We ran rev-vdW-DF2 on a 6-atom Ni cluster on α-cristobalite SiO2(101) with 4.9 F per nm² (unreacted with the surface) (remark: the same calculation in r2SCAN+rVV10 missed its lab check; rests on an intact structure that is metastable against reacting with the surface; the flat form isn't level) and found that its energy of the heaped or upright form less the flat-lying form is -1.40 eV.